- amorphous In-Ga-Zn oxide (In:Ga:Zn = 4:2:3), In atom (neighbours O at 2.06, 2.16, 2.20, 2.22 and 2.34 Å; nearest metal Ga at 2.97 Å; 2.31 Å from the defect) at an O vacancy (charge +1; the missing O was bonded to 2 In and 2 Zn; nearest metals In at 1.9 Å, Zn at 2.2 Å, In at 2.3 Å, Zn at 2.6 Å and In at 3.4 Å): LAK on r²SCAN geometries (remark: a learned potential made the glass; this form is never the stable one in HSE06) s-projected atomic spin population (PAW sphere) 0.038 electrons, p-orbital spin population in the atom's PAW sphere 0.040 electrons, d-orbital spin population in the atom's PAW sphere 0.008 electrons
- tungsten carbide (WC) (P-6m2, No. 187), Mg-for-W substitution: DFT (r2SCAN) (remark: not checked against measurements; may not be converged with the cell's size) defect formation energy of dissolved Mg, chemical potentials fixed by bulk Mg and bulk W 4.07 eV
- gas-phase oxidative addition Rh(C2H4)Cp + CH3OH → RhH(C2H4)(CH3O)Cp: ωB97X-D3(BJ) atomic charge of Rh in the first reactant from Hirshfeld population analysis 0.31 e, second reactant's reacting O–H bond length 0.96 Å, Mayer bond order (MBO) of the reactive O–H bond in the second reactant 0.98, Hirshfeld charge on O in the second reactant -0.26 e
- HfZrO4 (Pc), Mg on Hf's site next to a vacancy of O, polar orthorhombic phase, Hf and Zr in alternate (001) planes, charge 0, on the O site with 2 Hf at 2.04 to 2.13 Å and 1 Zr at 2.17 Å: DFT (r2SCAN) (remark: such values missed their lab check, which had only other elements) Zr 3d binding energy shift relative to defect-free bulk in the initial-state approximation (single atom 3.2 Å from the defect centre) 0.07 eV, Zr 3d binding energy shift relative to defect-free bulk in the initial-state approximation (single atom 5.5 Å from the defect centre) 0.31 eV
- Ni(CH2CHCH2)2 adsorbed on Ni/Si-terminated NiSi(111): optB88-vdW//rev-vdW-DF2 (remark: the same calculation in rev-vdW-DF2 missed its lab check on binding energies) Gibbs free energy change on adsorption (harmonic) at 200 °C and 10 Pa -1.82 eV, Gibbs free energy change on adsorption (harmonic) at 300 °C and 10 Pa -1.54 eV, Gibbs free energy change on adsorption (harmonic) at 400 °C and 10 Pa -1.25 eV
- elementary reaction Al(CH3CH(CH2)CH3)3(ad) → Al(CH3CH(CH2)CH3)2(ad) + CH3CH(CH2)CH3(ad) on Al3Sc(111) (Al/Sc-terminated): optB88-vdW//rev-vdW-DF2 (remark: this method puts whole depositions too far uphill) reaction energy with each species adsorbed separately -0.35 eV
- underdense amorphous InGaZnO4 of density 4.75 g/cm³, 5 O atoms (those within 4 Å of the defect) at interstitial H (charge -1; as H on metal; nearest metals Ga at 1.5 Å and In at 3.3 Å): DFT (r2SCAN) (remark: not checked against measurements; a learned potential made the glass; usually not the lowest form at this charge; without the cell's charged background, about 0.2 eV higher per unit of positive charge) average initial-state O 1s core-level binding energy shift relative to the same atoms in the defect-free structure -0.19 eV
- ionizing electron–Zn(NCO)2 collision in the gas phase that yields the Zn(NCO) cation, a neutral NCO fragment and 2 free electrons: B2GP-PLYP-D3(BJ)//ωB97X-D3(BJ) (remark: not checked against measurements) thermochemical threshold Eth(0 K) 13.39 eV
- SiGe (F-43m) with P replacing 3.7% of the Ge atoms (8.7×10²⁰ cm⁻³), ordered alloy, periodic array of neutral dopants, at the undoped r2SCAN lattice, no spin-orbit coupling: TASK on r²SCAN geometries (remark: the same calculation in HSE06 missed its lab check) optical mass for the same number of electrons added to the frozen bands of the undoped host 0.362 m0, unscreened intraband plasma energy ħω_p of the dopant-free host with the Fermi level rigidly shifted to the same electron density 1.82 eV
- amorphous In-Ga-Zn oxide (In:Ga:Zn = 1:3:2), Ga atom (neighbours O at 1.80, 1.83 and 1.89 Å; nearest metal Ga at 3.17 Å; 1.89 Å from the defect) with the most spin in its sphere at an O vacancy (charge +1; the missing O was bonded to 2 Ga and 1 Zn; nearest metals Ga at 1.9 Å, Zn at 2.0 Å, Ga at 2.2 Å, Ga at 3.7 Å and Zn at 3.9 Å): DFT (r2SCAN) (remark: not checked against measurements; a learned potential made the glass; this method's Ga and In couplings were 30 to 70% too small in two measured radicals; the isotropic part lacks core polarization; this form is never the stable one in HSE06) isotropic component of the ⁶⁹Ga hyperfine coupling tensor 858 MHz, principal ⁶⁹Ga hyperfine coupling constant of smallest magnitude 807 MHz, ⁶⁹Ga hyperfine tensor eigenvalue of second-largest magnitude 808 MHz, largest-magnitude principal component of the gallium-69 hyperfine interaction 957 MHz
- reaction H2* + O* → OH* + H* on W(110): harmonic transition-state theory on RPBE//rev-vdW-DF2 log10 k_fwd (s⁻¹ per site, unit coverages) at 200 °C 1.7, log10 k_fwd (s⁻¹ per site, unit coverages) at 300 °C 3.6, log10 k_fwd (s⁻¹ per site, unit coverages) at 400 °C 4.9, base-10 logarithm of the per-site reverse rate constant in s⁻¹ at 300 °C and unit coverages 7.3
- HN(CH3)2 adsorbed on Al-terminated RuAl(100): optB88-vdW//rev-vdW-DF2 (remark: the same calculation in rev-vdW-DF2 missed its lab check on binding energies) Gibbs free energy change on adsorption (harmonic) at 200 °C and 10 Pa 0.13 eV, Gibbs free energy change on adsorption (harmonic) at 300 °C and 10 Pa 0.38 eV, Gibbs free energy change on adsorption (harmonic) at 400 °C and 10 Pa 0.63 eV
- amorphous InZnO_x (In/Zn = 5/1), O atom (bonded to 3 In; 2.99 Å from the defect) at interstitial H (charge -1; as a hydroxyl; nearest metals In at 2.5 Å, In at 2.6 Å, In at 2.6 Å, In at 2.7 Å and In at 3.0 Å): HSE06 on r²SCAN geometries (remark: such values missed their lab check; a learned potential made the glass; it may ionize in a larger cell; metals trap two of the electrons, and in HSE06 such forms are almost never as stable as charge +1; includes a lasting rearrangement of the glass) ¹⁷O quadrupole coupling constant (C_Q) -3.83 MHz
- β-Si3N4(0001) (6.0 NH2/nm², 6.0 NH/nm²), F atom (bonded to Si; F-Si 1.65 Å; one of 2 alike) of intact adsorbed SiF4, coverage 0.67 per nm²: r²SCAN ΔSCF on r²SCAN+rVV10 geometries (remark: its lab check passed, but had no case like this) EB(F 1s) (adsorbate-free surface E_vac = 0, calibrated to one experimental line) 689.53 eV
- clean Mo(110) surface, O atom (in C10H14CuO4; bonded to C, and to Mo of the surface) of the adsorbed product of the step Cu(acac)2 → Cu(acac)* + acac*, coverage 0.89 per nm²: PBEsol ΔSCF on r²SCAN+rVV10 geometries (remark: not checked against measurements; the product may have lower forms) work-function-corrected O 1s binding energy shift vs. O with 2 bonded H neighbours in H2O vapour (Φ of the adsorbate-free surface added) -4.19 eV
- bilayer of WSSe (Se-W-S from the bottom) on WSe2 midway between AbA BcB and AbA CaC stacking, sites lettered from the bottom, anions in capitals, strained to a common lattice: RPA@PBEsol on r²SCAN+rVV10 geometries (remark: not checked against measurements; sensitive to the layer spacing, which this method didn't relax) ΔE_tot w.r.t. AbA BcB stacking 13.96 meV per unit cell
- 2.9 HF/nm² adsorbed on fluorinated α-Al2O3(0001) with an initial bridging-F coverage of 15.3 nm⁻², 1.37 nm² cell: r²SCAN+rVV10 (remark: a rebuilt layer, which a real surface needn't reach) Q_Bader (mean, before modification) of surface Al that ends up bonded to 1 added F 2.60 e, q_Al from Bader analysis, averaged over surface Al with 1 bonded added F, after modification 2.61 e, average intact back-bond distance to F and O prior to modification, for surface Al subsequently coordinated by 1 added F 1.900 Å, mean bond length of the unbroken Al–F and Al–O backbonds after surface modification (surface Al bound to 1 of the added F atoms) 1.874 Å
- alpha-quartz GeO2, Sb-for-Ge substitution: G0W0 from r²SCAN + r²SCAN relaxation energies (remark: the host's gap may be too narrow; not converged with the cell's size; not checked against measurements) (−/+) transition level above the valence band 4.43 eV
- SiCl2OC(CH3)(CHC(CH3)(O))* → SiClOC(CH3)(CHC(CH3)(O))* + Cl* on Co/Si-terminated CoSi(100): r²SCAN+rVV10//rev-vdW-DF2 (remark: the same calculation in rev-vdW-DF2 missed its lab check; the slab's lower magnetic state isn't used) forward barrier Ea,fwd, referenced to the adsorbed reactant 0.38 eV
- gas-phase ion-pair formation e⁻ + InEt → In⁺ + C2H5⁻ + e⁻: ωB97M-V//ωB97X-D3(BJ) (remark: not checked against measurements) thermochemical threshold Eth(0 K) 7.94 eV
- interstitial H near the interface of amorphous Al2O3 on amorphous SiO2, 3.5 Å into the amorphous SiO2 from interface 2, bonded to 1 O at charge +1, bonded to 2 Al at charge -1: HISS (remark: one site in one model; not converged with the cell's size; its depth differs with its charge; the same calculation in HSE06 missed its lab check) ε(+1/-1) − E_VBM, a-Al2O3 4.37 eV
- gas-phase reaction SiH2Cl2 + H2O → SiH2Cl(OH) + HCl: ωB97M-V//PBE0-D3(BJ) enthalpy of reaction at 298 K -8.3 kJ/mol, reaction free energy at 298 K and 1 bar -10 kJ/mol, reaction free energy at 500 K and 1 bar -12 kJ/mol, reaction free energy at 700 K and 1 bar -13 kJ/mol
- amorphous multicomponent oxide with In, Ga and Zn cations in a mole ratio of 5:1:6, H atom (neighbours In at 1.84 Å (which has 5 O), Zn at 2.21 Å (4 O); nearest O at 2.63 and 2.67 Å) at interstitial H (charge -1; as H on metal; nearest metals In at 1.8 Å, Zn at 2.2 Å, Zn at 2.5 Å, Zn at 3.2 Å and In at 3.3 Å): DFT (r2SCAN) (remark: such values missed their lab check, which had only other elements; a learned potential made the glass; usually not the lowest form at this charge) ²H quadrupole coupling C_Q (eQV_zz/h) 0.046 MHz, electric field gradient asymmetry parameter 0.16
- monoclinic (P21/c) Hf0.5Zr0.5O2 with Ba on 3.12% of the cation sites and compensating vacancies on 1.56% of the O sites, clamped to the polar phase's (111) plane at -1% biaxial strain, in its own lowest orientation, one quasi-random Zr16Hf15BaO63 cell: r²SCAN+rVV10 (remark: not checked against measurements; the monoclinic phase is strongly distorted) shortest cell edge in the pseudocubic setting 5.083 Å, intermediate pseudocubic lattice parameter 5.163 Å, maximum pseudocubic lattice parameter 5.379 Å
- palladium tin phosphide (Pd5SnP) (P4/mmm, No. 123), r2SCAN structure: r²SCAN + SOC + Boltzmann transport with a constant mean free path (remark: the same calculation in r2SCAN missed its lab check; the mean Hall coefficient's sign depends on the scattering that is assumed) ordinary Hall effect (OHE) coefficient in a weak a-axis magnetic field at 295 K (negative for electrons) -0.624 ×10⁻¹⁰ m³/C, low-field ordinary Hall coefficient RH at 295 K for B ∥ c -3.08 ×10⁻¹⁰ m³/C, ordinary ⟨RH⟩ (295 K, B → 0, orientation average) -1.44 ×10⁻¹⁰ m³/C
- Al-adsorbed fcc Cu(111), 1 Al atom per simulation cell, 89 Å² surface cell: r²SCAN + Boltzmann transport (remark: this method missed its lab check) complement of the specularity parameter, 1 - p (0 for specular scattering) 0.431, thickness-normalised excess resistivity Δρ·d for one surface of a thick film 5.03 μΩ cm nm, diffuse scattering cross section per defect 20.5 Å², resistivity-thickness product increment from surface defects, per unit areal density (1 nm⁻²), referenced to the clean surface 2.40 μΩ cm nm
- MgO:Ba (rock salt, 1 Ba_Mg in 16 f.u.), stress-free, space group Im-3m, pseudocubic axes a ≤ b ≤ c: r²SCAN+rVV10 (remark: not checked against measurements) cell length a 4.315 Å, lattice parameter b 4.315 Å, unit-cell dimension c 4.315 Å, volume per f.u. 20.08 Å3
- gaseous SnFBr3, name: tribromofluorotin: binary-encounter-Bethe (BEB) theory on Hartree-Fock orbitals with an ωB97M-V threshold (remark: not checked against measurements) total electron impact ionisation cross-section at 100 eV 13.9 Å², total electron impact ionisation cross-section at 200 eV 10.8 Å², total electron impact ionisation cross-section at 500 eV 6.20 Å², total electron impact ionisation cross-section at 1000 eV 3.73 Å²
- gaseous HfF(NMe2)2, name: bis(dimethylamido)fluorohafnium: ωB97X-D3(BJ) Hf partial atomic charge (Hirshfeld) 0.59 e, F partial atomic charge (Hirshfeld) -0.31 e, net charge on each dimethylamido ligand from Hirshfeld population analysis -0.14 e, Hirshfeld Nα − Nβ for the Hf atom 0.94, Hirshfeld Nα − Nβ for the F atom 0.01, Hirshfeld spin population per dimethylamido ligand 0.02
- pseudomorphic Os on clean Ti-terminated TiN(111): r²SCAN+rVV10 (remark: this method missed its lab check on wetting; the slab's magnetism may be an artefact) wetting energy per atom for monolayer 1 (relative to unstrained bulk metal, negative if wetting is favorable) 0.19 eV, layer 2 addition energy per atom, relative to the equilibrium bulk metal 1.04 eV, layer 3 addition energy per atom, relative to the equilibrium bulk metal 0.40 eV, Δγ for the first monolayer, bulk-metal reference 0.40 J/m^2, mean adatom binding energy in the first ML, gas-phase atom reference (positive = bound) 8.37 eV
- gas-phase reaction Ga(thd) → Ga + thd, thd: 2,2,6,6-tetramethyl-3,5-heptanedionato: a collision-limit estimate on PBE0-D3(BJ) (remark: not checked against measurements) upper-bound log10 k(p→∞) at 200 °C, with k in s⁻¹ -28.3, upper-bound log10 k(p→∞) at 300 °C, with k in s⁻¹ -20.2, upper-bound log10 k(p→∞) at 400 °C, with k in s⁻¹ -14.5
- gaseous InF3(py), name: trifluoro(pyridine)indium: ωB97M-V without VV10//ωB97X-D3(BJ) dipole moment 8.85 D